Task: estimate the optB88-vdW//rev-vdW-DF2 result for MoF6* on Mo(111) (remark: the same calculation in rev-vdW-DF2 missed its lab check on binding energies).
Answer: harmonic Gibbs free energy of adsorption at 10 Pa and 200 °C -2.49 eV, harmonic Gibbs free energy of adsorption at 10 Pa and 300 °C -2.29 eV and harmonic Gibbs free energy of adsorption at 10 Pa and 400 °C -2.09 eV